A Zn atom (bonded to 4 O at 1.91 to 2.07 Å) in a-InGaZnO4 obtained at a quenching rate of 270 K ps⁻¹ (defect-free, quenched sample 2) was studied in r2SCAN with semicore states (remark: such values missed their lab check; a learned potential made the glass; the sign means little, as η is near 1), where its C_Q (e²qQ/h) of ⁶⁷Zn equals 24.4 MHz.